DFT results

r²SCAN predicts that a Zn atom (bonded to 4 O; 3.35 Å from the defect) at an O vacancy holding two H (charge +2; as one H on metal and a hydroxyl; the missing O was bonded to 4 In; nearest metals In at 2.3 Å, In at 2.3 Å, In at 2.3 Å, In at 2.6 Å and Ga at 3.6 Å) in low-density a-InGaZnO4 model with ρ = 5.53 g·cm⁻³ (remark: such values missed their lab check; a learned potential made the glass) has a nuclear quadrupole coupling constant C_Q of ⁶⁷Zn of 24.2 MHz and a quadrupolar asymmetry parameter ηQ of 0.28. LAK on r2SCAN geometries gives a Zn atom (bonded to 4 O; 3.25 Å from the defect) at an O vacancy (charge +2; the missing O was bonded to 1 In, 1 Ga and 1 Zn; nearest metals Ga at 1.9 Å, In at 2.1 Å, Zn at 2.3 Å, Zn at 3.2 Å and Zn at 3.3 Å) in amorphous 1:1:4 indium-gallium-zinc oxide (remark: such values missed their lab check; a learned potential made the glass; includes a lasting rearrangement of the glass) a nuclear quadrupole coupling constant C_Q of ⁶⁷Zn of 17.0 MHz. r2SCAN with semicore states gives a Zn atom (bonded to 5 O at 1.96 to 2.19 Å) in amorphous 1:3:6 indium-gallium-zinc oxide (undefected host, quenched structure no. 4) (remark: such values missed their lab check; a learned potential made the glass) a nuclear quadrupole coupling constant C_Q of ⁶⁷Zn of 22.2 MHz. r²SCAN gives a Zn atom (bonded to 4 O; 2.34 Å from the defect) at an O vacancy holding one H (charge +1; as H on metal; the missing O was bonded to 1 In and 3 Zn; nearest metals In at 1.9 Å, Zn at 2.0 Å, Zn at 2.0 Å, Zn at 2.3 Å and Zn at 3.4 Å) in amorphous In-Zn oxide (In:Zn = 1:3) (remark: such values missed their lab check; a learned potential made the glass; includes a lasting rearrangement of the glass) a nuclear quadrupole coupling constant C_Q of ⁶⁷Zn of 23.4 MHz and a quadrupolar asymmetry parameter ηQ of 0.11. LAK on r2SCAN geometries predicts that a Zn atom (bonded to 4 O at 1.92 to 1.99 Å) in amorphous 5:1:3 indium-gallium-zinc oxide (undefected host, quenched structure no. 4) (remark: such values missed their lab check; a learned potential made the glass) has a nuclear quadrupole coupling constant C_Q of ⁶⁷Zn of 17.1 MHz. HSE06 on r2SCAN geometries gives a Zn atom (bonded to 3 O; to 4 O without the defect; 2.56 Å from the defect) at an O vacancy holding two H (charge +2; as one H on metal and a hydroxyl; the missing O was bonded to 3 In and 1 Zn; nearest metals In at 2.0 Å, Zn at 2.1 Å, In at 2.3 Å, In at 2.7 Å and Ga at 3.1 Å) in amorphous 4:2:3 indium-gallium-zinc oxide (remark: such values missed their lab check; a learned potential made the glass) a nuclear quadrupole coupling constant C_Q of ⁶⁷Zn of 52.0 MHz. HSE06 on r2SCAN geometries predicts that a Zn atom (neighbours O at 2.03, 2.08, 2.18 and 2.20 Å; H at 1.68 Å; nearest metal Zn at 2.94 Å; 1.68 Å from the defect) at interstitial H (charge -1; as H on metal; nearest metals Zn at 1.7 Å, In at 2.1 Å, Zn at 2.3 Å, Ga at 2.6 Å and In at 3.2 Å) in amorphous 1:1:2 indium-gallium-zinc oxide (remark: such values missed their lab check; a learned potential made the glass; usually not the lowest form at this charge) has a nuclear quadrupole coupling constant C_Q of ⁶⁷Zn of 5.9 MHz and a quadrupolar asymmetry parameter ηQ of 0.41. r²SCAN gives a Zn atom (bonded to 5 O at 1.95 to 2.30 Å) in amorphous In-Zn-O with In:Zn = 1:2 (undefected host, quenched structure no. 2) (remark: such values missed their lab check; a learned potential made the glass) a nuclear quadrupole coupling constant C_Q of ⁶⁷Zn of 15.6 MHz and a quadrupolar asymmetry parameter ηQ of 0.64. r²SCAN gives a Zn atom (bonded to 4 O at 1.94 to 2.02 Å) (the highest in coupling of 3 such) in amorphous Ga-Zn-O with Ga:Zn = 1:2 (undefected host, quenched structure no. 2) (remark: such values missed their lab check; a learned potential made the glass) a nuclear quadrupole coupling constant C_Q of ⁶⁷Zn of 20.2 MHz and a quadrupolar asymmetry parameter ηQ of 0.44. LAK on r2SCAN geometries predicts that a Zn atom (bonded to 4 O; 2.81 Å from the defect) at interstitial H (charge -1; as a hydroxyl; nearest metals Ga at 2.5 Å, In at 2.8 Å, Zn at 2.8 Å, Zn at 3.2 Å and Ga at 3.3 Å) in amorphous 3:1:2 indium-gallium-zinc oxide (remark: such values missed their lab check; a learned potential made the glass; it may ionize in a larger cell; metals trap two of the electrons, and in HSE06 such forms are almost never as stable as charge +1; the sign means little, as η is near 1) has a nuclear quadrupole coupling constant C_Q of ⁶⁷Zn of -23.5 MHz.